rhombohedral Ba₂BiTaO₆
functional: r²SCAN
calculated density: 8.01 g/cm^3

B2 Mg3 Rh5 in P4/mbm, No. 127
functional: r²SCAN
rhodium 4d density of states at the Fermi energy per eV per rhodium atom: 0.37
boron 2p density of states at the Fermi energy per eV per boron atom: 0.15

Mg1 Pd2 Sn1 in P4/mmm, No. 123
functional: r²SCAN
450 nm reflectance: 37 %
550 nm reflectance: 55 %
633 nm reflectance: 70 %
650 nm reflectance: 72 %

Cs2 F1 H1 O1 in P2₁/m, No. 11
functional: r²SCAN
Bader partial charge averaged over Cs sites: 0.87 e
Bader partial charge averaged over O sites: -1.31 e
Bader partial charge averaged over H sites: 0.47 e
Bader partial charge averaged over F sites: -0.89 e

hexagonal MnNiGa in P6₃/mmc, No. 194
functional: r²SCAN
absolute value of the nuclear quadrupole coupling constant of nickel: 11.8 MHz
highest Ni NQR frequency: 5.90 MHz
V_zz(Ga): 8.32 ×10²¹ V/m²
η of the EFG at Ga: 0.00
absolute value of the nuclear quadrupole coupling constant of gallium: 34.4 MHz
highest Ga NQR frequency: 17.2 MHz

Cl2 S1 Sn2 in P2₁/m, No. 11
functional: r2SCAN+rVV10
conduction-band density-of-states effective mass: 1.4 m_0
300 K effective density of conduction-band states N_C: 4.4e+19 per cm³
CB1–CB2 separation: 0.26 eV
effective mass of holes: 3.2 m_0
density-of-states mass m_d* for holes: 4.4 m_0
hole effective density of states (Nv) at 300 K: 2.3e+20 per cm³

Pm2TbIn3Te6 in C2/m
functional: r2SCAN+rVV10
remark: 4f levels left out
theoretical electronic band gap: 0.00 eV

Be2 Cl8 Np1 Rb1 in R3̄, No. 148
functional: HSE06
theoretical electronic band gap: 3.89 eV